First-principles data

Ca(BrO₃)₂(100) [Fdd2] was studied in r²SCAN, where its surface energy σ equals 0.31 J/m².

Within PBEsol, Ta₂CoB₂(211) [P4/mbm] is found to have a surface energy σ of 3.35 J/m².

Within r²SCAN+rVV10, the (110) surface of TlGaAs2 [I-42d] is found to have a surface energy σ of 0.64 J/m².

Within r²SCAN, LiBaLaIrO₆(111) [F4̄3m] (remark: perhaps lowered by a distortion) is found to have a surface energy σ of 0.73 J/m².

Within r²SCAN+rVV10, Ca₂SnS₄(100) [Fd3̄m] (remark: perhaps lowered by a distortion) is found to have a surface energy σ of 0.71 J/m².

NbV₅Au₂(102) [P4̄m2] was studied in r²SCAN, where its surface energy σ equals 2.27 J/m².

Within r²SCAN, VFe₂B₄(141) [Immm] is found to have a surface energy σ of 2.59 J/m².

Mn₄Co₈Si₂AsP(110) [P4/mmm] was studied in r²SCAN, where its surface energy σ equals 2.05 J/m².

Cu₃ZnTe₄(011̄2) [P3m1] was studied in r²SCAN+rVV10, where its surface energy σ equals 0.43 J/m².

Cs₅AuSn₄(101) [I4̄] was studied in r²SCAN (remark: may be polar), where its surface energy σ equals 0.21 J/m².

Within r²SCAN, MoMn₄Ru₃(112̄0) [P6̄m2] is found to have a surface energy σ of 2.38 J/m².

Within r²SCAN+rVV10, Na₃In₃Sn₅(221) [P4̄3m] is found to have a surface energy σ of 0.59 J/m².

Within r²SCAN+rVV10, MgZnScAlS₅(011̄2) [P3m1] is found to have a surface energy σ of 0.73 J/m².

Within r²SCAN+D4, As₂TeSe₂(0001) [R3m] is found to have a surface energy σ of 0.16 J/m².

Within r²SCAN+rVV10, La₂O₂Se(102) [I4/mmm] is found to have a surface energy σ of 0.96 J/m².

LuMnCoSi₂(104) [P4/nmm] was studied in PBEsol, where its surface energy σ equals 2.17 J/m².